Computed values

A-type lanthanum(III) oxide, Zn_{La} defect, net charge +1, S = 1 spin state, roughly Cs-symmetric; r2SCAN on HSE06 geometries (remark: a lower, rearranged state exists); net spin magnetization summed over all La sites: -0.03 electrons; net spin magnetization summed over all O sites: 2.03 electrons; net spin magnetization summed over all Zn sites: -0.01 electrons